Simulation summary

Ni2CoV3 in P4/mmm by PET-OMat-S (machine-learned potential) -> bulk modulus B 200 GPa
In3Y3SeS5 in Cm by GGA-PBEsol -> volume 25.1 Å³ per atom
Pt9TaHf2 in P4/mmm, V_Hf^{0} center, supercell size: 24 atoms by GGA-PBEsol -> electronic density of states near the Fermi level (within about 0.4 eV) 0.397 states/eV per atom
GaIn6Sb7 in P1, Sb_In^{0} center (site 6 of 6), supercell size: 28 atoms by DFT-LDA -> calculated energy gap between occupied and unoccupied states 0.000 eV
scandium dioxide (ScO2) in C2/m by r²SCAN -> volume 10.5 Å³ per atom
MoSc5N6 in C2/m by HSE -> electronic density of states near the Fermi level (within about 0.4 eV) 0.319 states/eV per atom
Ni3Rh2 in R-3m by GGA-PBEsol -> volume 11.9 Å³ per atom
Al3Ag5 in I4mm, Li_Ag center (site 2 of 4), 10% Li-doped by r²SCAN -> electronic density of states near the Fermi level (within about 0.4 eV) 0.227 states/eV per atom
Ag2AuPt in P-6m2 by EAM (force field) -> stiffness matrix element C44 28.65 GPa, Poisson's ratio (Hill) 0.377, vL (polycrystal) 3.675 km/s, isotropic aggregate VS 1.631 km/s, Debye characteristic temperature from elastic data 217.0 K
potassium tetrafluoromanganate(III) (KMnF4) in P21/c, K_i^{0} center, supercell size: 24 atoms by r²SCAN (remark: doubtful) -> calculated widest band gap in the vicinity of the Fermi level 1.147 eV
Sc2NiCu6 in C2/m, (001) surface, 11.2 Å film by r²SCAN -> vacuum work function 3.48 eV
Rb2GeClI2Br in Immm by r²SCAN -> ρ_calc 3.827 g/cm3, nearest-neighbor distance averaged over all atoms 3.031 Å, lattice parameter a 5.272 Å, unit cell dimension b 5.496 Å, unit-cell parameter c 18.35 Å, mean nearest-neighbour distance of Br 2.748 Å
Pb4Sn3Se2Te5 in Cm, neutral Sn vacancy (site 3 of 3), 42-atom cell, from the pure elements by DFT-LDA (remark: doubtful) -> E_f 1.08 eV
La2Ni2Au in Cmmm by HSE -> E_form -0.52 eV atom⁻¹
ZnTl2I4 in P21, V_Zn^{0} center, supercell size: 28 atoms, reference: pure elements by GGA-PBEsol -> E_f 2.92 eV
W2V2S2Te5Se in Cm by r²SCAN+D3(BJ) -> volume 23.0 Å³ per atom